Al2NAs [Pmn21] (+1% uniaxial strain along [100]) was studied in PBE, where its density of states N(E) averaged over approximately E$_{F}$ ± 0.2 eV equals 0.075 states/eV per atom.

FeRhNi$_{2}$ [Pmm2] was studied in LDA, where its density of states N(E) averaged over approximately E$_{F}$ ± 0.2 eV equals 1.075 states/eV per atom, its spin polarization P close to the Fermi level equals -5.77 % and its maximum local spin moment equals 2.817 Bohr magnetons.

BaCaRuO$_{4}$ [I4mm] was studied in PBE, where its density of states N(E) averaged over approximately E$_{F}$ ± 0.2 eV equals 0.520 states/eV per atom.

Pb$_{2}$TiNbO$_{6}$ [P4/mmm] was studied in LAK, where its density of states N(E) averaged over approximately E$_{F}$ ± 0.2 eV equals 0.238 states/eV per atom.

Al$_{3}$RhN [Pm-3m] (lattice parameters set to Fe$_{3}$RhN values) was studied in r2SCAN, where its density of states N(E) averaged over approximately E$_{F}$ ± 0.2 eV equals 0.253 states/eV per atom.

ZrTiSe$_{4}$ [P2/m] was studied in PBE+D3(BJ), where its density of states N(E) averaged over approximately E$_{F}$ ± 0.2 eV equals 0.214 states/eV per atom.

Within LDA (VWN), palladium (Pd) [Fm-3m] is found to have a density of states N(E) averaged over approximately E$_{F}$ ± 0.2 eV of 2.262 states/eV per atom and an average Fermi velocity of 2.797 10⁵ m/s.

Within vdW-DF, HgGaTe$_{2}$ [P-6m2] (lattice parameters set to InGaTe$_{2}$ values) is found to have a density of states N(E) averaged over approximately E$_{F}$ ± 0.2 eV of 0.489 states/eV per atom.

Within LDA, MgZrRuIn [F-43m] is found to have a density of states N(E) averaged over approximately E$_{F}$ ± 0.2 eV of 0.681 states/eV per atom and an average Fermi velocity of 3.947 10⁵ m/s.

Within LDA, TiPt$_{2}$Se$_{6}$ [P-3m1] (uniaxial strain ε = -1.2% along [1-100]) is found to have a density of states N(E) averaged over approximately E$_{F}$ ± 0.2 eV of 0.260 states/eV per atom.

Within PBE, WMoCo$_{6}$ [P-6m2] (uniaxial strain ε = -2% along [0001]) is found to have a density of states N(E) averaged over approximately E$_{F}$ ± 0.2 eV of 0.686 states/eV per atom, a spin polarization P close to the Fermi level of -19.75 %, a maximum local spin moment of 0.365 Bohr magnetons, an E$_{strain}$ of 6.917 meV atom⁻¹ and an axial stress under uniaxial loading (tensile positive) of -9.218 GPa.

SnHgSe$_{2}$ [P-6m2] was studied in LDA (remark: doubtful), where its density of states N(E) averaged over approximately E$_{F}$ ± 0.2 eV equals 0.065 states/eV per atom.